Calculated properties

According to r2SCAN meta-GGA, Sr2Au6GeSi (Pmmn) has a bare plasma frequency ωpl of 4.56 eV, a root-mean-square Fermi velocity of 6.93 ×10⁵ m/s, a product of resistivity and mean free path of 17.5 ×10⁻¹⁶ Ω m², a minimum unscreened plasma frequency of 3.87 eV, an ωp,max of 5.32 eV and a resistivity × MFP along the best axis of 13.8 ×10⁻¹⁶ Ω m².

According to r2SCAN meta-GGA, Mg2Pd5ZnB2 (P4/mbm) has a bare plasma frequency ωpl of 4.25 eV, a root-mean-square Fermi velocity of 4.66 ×10⁵ m/s, a product of resistivity and mean free path of 14.9 ×10⁻¹⁶ Ω m², a minimum unscreened plasma frequency of 3.61 eV, an ωp,max of 5.31 eV and a resistivity × MFP along the best axis of 10.0 ×10⁻¹⁶ Ω m².

At the r2SCAN meta-GGA level, Y6Ru5Au (Immm) shows a bare plasma frequency ωpl of 5.07 eV, a root-mean-square Fermi velocity of 6.21 ×10⁵ m/s, a product of resistivity and mean free path of 12.5 ×10⁻¹⁶ Ω m², a minimum unscreened plasma frequency of 5.06 eV, an ωp,max of 5.07 eV and a resistivity × MFP along the best axis of 12.4 ×10⁻¹⁶ Ω m².

At the r2SCAN meta-GGA level, Sc6Pt5 (Immm) shows a bare plasma frequency ωpl of 3.62 eV, a root-mean-square Fermi velocity of 4.21 ×10⁵ m/s, a product of resistivity and mean free path of 17.7 ×10⁻¹⁶ Ω m², a minimum unscreened plasma frequency of 2.53 eV, an ωp,max of 4.61 eV and a resistivity × MFP along the best axis of 11.6 ×10⁻¹⁶ Ω m².

At the r2SCAN meta-GGA level, Sr3Pt2Sn7 (Cmmm) shows a bare plasma frequency ωpl of 4.25 eV, a root-mean-square Fermi velocity of 6.15 ×10⁵ m/s, a product of resistivity and mean free path of 17.9 ×10⁻¹⁶ Ω m², a minimum unscreened plasma frequency of 2.80 eV, an ωp,max of 4.90 eV and a resistivity × MFP along the best axis of 14.2 ×10⁻¹⁶ Ω m².

At the r2SCAN meta-GGA level, LaMg2InGe (I4mm) shows a bare plasma frequency ωpl of 3.57 eV, a root-mean-square Fermi velocity of 5.47 ×10⁵ m/s, a product of resistivity and mean free path of 22.7 ×10⁻¹⁶ Ω m², a minimum unscreened plasma frequency of 3.32 eV, an ωp,max of 4.03 eV and a resistivity × MFP along the best axis of 17.8 ×10⁻¹⁶ Ω m².

At the r2SCAN meta-GGA level, MgPt12B4 (Im-3) shows a bare plasma frequency ωpl of 2.76 eV, a root-mean-square Fermi velocity of 3.13 ×10⁵ m/s and a product of resistivity and mean free path of 23.3 ×10⁻¹⁶ Ω m².

According to r²SCAN+rVV10, Ba3O (Cmme) has a bare plasma frequency ωpl of 1.53 eV, a root-mean-square Fermi velocity of 2.36 ×10⁵ m/s, a product of resistivity and mean free path of 54.4 ×10⁻¹⁶ Ω m², a minimum unscreened plasma frequency of 0.96 eV, an ωp,max of 2.06 eV and a resistivity × MFP along the best axis of 31.2 ×10⁻¹⁶ Ω m².

According to r2SCAN meta-GGA, Sc5CoBi2 (Pbam) has a bare plasma frequency ωpl of 1.31 eV, a root-mean-square Fermi velocity of 1.95 ×10⁵ m/s, a product of resistivity and mean free path of 61.7 ×10⁻¹⁶ Ω m², a minimum unscreened plasma frequency of 0.87 eV, an ωp,max of 1.68 eV and a resistivity × MFP along the best axis of 41.4 ×10⁻¹⁶ Ω m².

According to r2SCAN meta-GGA, ScRhZn11 (C2/m) has a bare plasma frequency ωpl of 4.37 eV, a root-mean-square Fermi velocity of 5.63 ×10⁵ m/s, a product of resistivity and mean free path of 15.8 ×10⁻¹⁶ Ω m², a minimum unscreened plasma frequency of 4.26 eV, an ωp,max of 4.55 eV and a resistivity × MFP along the best axis of 15.3 ×10⁻¹⁶ Ω m².

According to r2SCAN meta-GGA, Ag4Mo2O9 (P-1) has a bare plasma frequency ωpl of 1.46 eV, a root-mean-square Fermi velocity of 1.93 ×10⁵ m/s, a product of resistivity and mean free path of 51.3 ×10⁻¹⁶ Ω m², a minimum unscreened plasma frequency of 0.35 eV, an ωp,max of 2.25 eV and a resistivity × MFP along the best axis of 22.6 ×10⁻¹⁶ Ω m².

At the r2SCAN meta-GGA level, Sc3ZrC2Se2 (P3m1) shows a bare plasma frequency ωpl of 2.83 eV, a root-mean-square Fermi velocity of 4.03 ×10⁵ m/s, a product of resistivity and mean free path of 25.7 ×10⁻¹⁶ Ω m², a minimum unscreened plasma frequency of 0.64 eV, an ωp,max of 3.43 eV and a resistivity × MFP along the best axis of 17.6 ×10⁻¹⁶ Ω m².

According to r2SCAN meta-GGA, LaCo2P2 (P4/nmm) has a bare plasma frequency ωpl of 3.79 eV, a root-mean-square Fermi velocity of 4.14 ×10⁵ m/s, a product of resistivity and mean free path of 14.9 ×10⁻¹⁶ Ω m², a minimum unscreened plasma frequency of 2.05 eV, an ωp,max of 4.41 eV and a resistivity × MFP along the best axis of 11.1 ×10⁻¹⁶ Ω m².

At the r2SCAN meta-GGA level, La3Pd3Ge (Imm2) shows a bare plasma frequency ωpl of 2.74 eV, a root-mean-square Fermi velocity of 3.76 ×10⁵ m/s, a product of resistivity and mean free path of 26.2 ×10⁻¹⁶ Ω m², a minimum unscreened plasma frequency of 2.15 eV, an ωp,max of 3.03 eV and a resistivity × MFP along the best axis of 21.1 ×10⁻¹⁶ Ω m².

According to r2SCAN meta-GGA, Hf2TaAu (P4/mmm) has a bare plasma frequency ωpl of 4.90 eV, a root-mean-square Fermi velocity of 4.75 ×10⁵ m/s, a product of resistivity and mean free path of 10.4 ×10⁻¹⁶ Ω m², a minimum unscreened plasma frequency of 3.59 eV, an ωp,max of 5.44 eV and a resistivity × MFP along the best axis of 8.89 ×10⁻¹⁶ Ω m².

According to r2SCAN meta-GGA, HfTaIr (Pmmn) has a bare plasma frequency ωpl of 4.32 eV, a root-mean-square Fermi velocity of 4.41 ×10⁵ m/s, a product of resistivity and mean free path of 12.5 ×10⁻¹⁶ Ω m², a minimum unscreened plasma frequency of 2.82 eV, an ωp,max of 5.30 eV and a resistivity × MFP along the best axis of 8.73 ×10⁻¹⁶ Ω m².

At the r2SCAN meta-GGA level, ScNiAuZn (F-43m) shows a bare plasma frequency ωpl of 6.08 eV, a root-mean-square Fermi velocity of 6.59 ×10⁵ m/s and a product of resistivity and mean free path of 8.95 ×10⁻¹⁶ Ω m².

According to r2SCAN meta-GGA, HfZrB4 (Immm) has a bare plasma frequency ωpl of 4.72 eV, a root-mean-square Fermi velocity of 9.87 ×10⁵ m/s, a product of resistivity and mean free path of 22.3 ×10⁻¹⁶ Ω m², a minimum unscreened plasma frequency of 4.61 eV, an ωp,max of 4.80 eV and a resistivity × MFP along the best axis of 21.6 ×10⁻¹⁶ Ω m².

At the r2SCAN meta-GGA level, WCo6Al5 (Cmmm) shows a bare plasma frequency ωpl of 2.70 eV, a root-mean-square Fermi velocity of 3.19 ×10⁵ m/s, a product of resistivity and mean free path of 24.3 ×10⁻¹⁶ Ω m², a minimum unscreened plasma frequency of 1.58 eV, an ωp,max of 3.40 eV and a resistivity × MFP along the best axis of 16.0 ×10⁻¹⁶ Ω m².

According to r²SCAN+rVV10, Y4C2Te (R-3m) has a bare plasma frequency ωpl of 2.05 eV, a root-mean-square Fermi velocity of 2.94 ×10⁵ m/s, a product of resistivity and mean free path of 35.7 ×10⁻¹⁶ Ω m², a minimum unscreened plasma frequency of 0.93 eV, an ωp,max of 2.42 eV and a resistivity × MFP along the best axis of 25.8 ×10⁻¹⁶ Ω m².

At the r2SCAN meta-GGA level, Ba3Au4In4 (I-43m) shows a bare plasma frequency ωpl of 2.91 eV, a root-mean-square Fermi velocity of 3.05 ×10⁵ m/s and a product of resistivity and mean free path of 20.7 ×10⁻¹⁶ Ω m².

At the r2SCAN meta-GGA level, Rh2InSi (Pmmn) shows a bare plasma frequency ωpl of 4.63 eV, a root-mean-square Fermi velocity of 6.74 ×10⁵ m/s, a product of resistivity and mean free path of 16.5 ×10⁻¹⁶ Ω m², a minimum unscreened plasma frequency of 3.61 eV, an ωp,max of 5.18 eV and a resistivity × MFP along the best axis of 12.4 ×10⁻¹⁶ Ω m².

At the r2SCAN meta-GGA level, Ca3Au2Sn4 (C2/m) shows a bare plasma frequency ωpl of 3.66 eV, a root-mean-square Fermi velocity of 6.04 ×10⁵ m/s, a product of resistivity and mean free path of 23.7 ×10⁻¹⁶ Ω m², a minimum unscreened plasma frequency of 2.91 eV, an ωp,max of 4.03 eV and a resistivity × MFP along the best axis of 19.9 ×10⁻¹⁶ Ω m².

According to r2SCAN meta-GGA, Zr3Zn4Sn2 (C2/m) has a bare plasma frequency ωpl of 2.40 eV, a root-mean-square Fermi velocity of 4.75 ×10⁵ m/s, a product of resistivity and mean free path of 42.4 ×10⁻¹⁶ Ω m², a minimum unscreened plasma frequency of 1.79 eV, an ωp,max of 3.00 eV and a resistivity × MFP along the best axis of 29.3 ×10⁻¹⁶ Ω m².

At the r2SCAN meta-GGA level, Mg4Co7P6 (Im-3m) shows a bare plasma frequency ωpl of 2.07 eV, a root-mean-square Fermi velocity of 2.43 ×10⁵ m/s and a product of resistivity and mean free path of 30.0 ×10⁻¹⁶ Ω m².

According to r2SCAN meta-GGA, Fe5CoGa2 (Pbam) has a bare plasma frequency ωpl of 3.98 eV, a root-mean-square Fermi velocity of 4.44 ×10⁵ m/s, a product of resistivity and mean free path of 15.9 ×10⁻¹⁶ Ω m², a minimum unscreened plasma frequency of 3.89 eV, an ωp,max of 4.04 eV and a resistivity × MFP along the best axis of 14.3 ×10⁻¹⁶ Ω m².

According to r2SCAN meta-GGA, MgTiRhIn (P4mm) has a bare plasma frequency ωpl of 2.13 eV, a root-mean-square Fermi velocity of 3.58 ×10⁵ m/s, a product of resistivity and mean free path of 43.4 ×10⁻¹⁶ Ω m², a minimum unscreened plasma frequency of 2.02 eV, an ωp,max of 2.34 eV and a resistivity × MFP along the best axis of 39.1 ×10⁻¹⁶ Ω m².

According to r2SCAN meta-GGA, MgGaAl (Pnma) has a bare plasma frequency ωpl of 5.12 eV, a root-mean-square Fermi velocity of 8.26 ×10⁵ m/s, a product of resistivity and mean free path of 16.3 ×10⁻¹⁶ Ω m², a minimum unscreened plasma frequency of 4.10 eV, an ωp,max of 6.34 eV and a resistivity × MFP along the best axis of 11.0 ×10⁻¹⁶ Ω m².

According to r2SCAN meta-GGA, ScHfNiRh (F-43m) has a bare plasma frequency ωpl of 5.78 eV, a root-mean-square Fermi velocity of 5.23 ×10⁵ m/s and a product of resistivity and mean free path of 8.02 ×10⁻¹⁶ Ω m².

According to r2SCAN meta-GGA, Ta3NbIn2C2 (P3m1) has a bare plasma frequency ωpl of 4.41 eV, a root-mean-square Fermi velocity of 5.36 ×10⁵ m/s, a product of resistivity and mean free path of 14.9 ×10⁻¹⁶ Ω m², a minimum unscreened plasma frequency of 3.03 eV, an ωp,max of 4.96 eV and a resistivity × MFP along the best axis of 12.2 ×10⁻¹⁶ Ω m².

According to r2SCAN meta-GGA, LaY2Pd9 (R-3m) has a bare plasma frequency ωpl of 2.96 eV, a root-mean-square Fermi velocity of 3.59 ×10⁵ m/s, a product of resistivity and mean free path of 22.2 ×10⁻¹⁶ Ω m², a minimum unscreened plasma frequency of 2.59 eV, an ωp,max of 3.13 eV and a resistivity × MFP along the best axis of 20.5 ×10⁻¹⁶ Ω m².

At the r2SCAN meta-GGA level, Ba2In5Sn3 (Ibam) shows a bare plasma frequency ωpl of 4.24 eV, a root-mean-square Fermi velocity of 7.99 ×10⁵ m/s, a product of resistivity and mean free path of 23.3 ×10⁻¹⁶ Ω m², a minimum unscreened plasma frequency of 1.92 eV, an ωp,max of 5.18 eV and a resistivity × MFP along the best axis of 16.0 ×10⁻¹⁶ Ω m².